First-principles data

Calculations on a (100) film of Sc2Ni6Si (about 8 Å thick (on the ordered crystal's own axes), with Pt for the outermost Ni) with r2SCAN yield a theoretical band gap of 0.00 eV.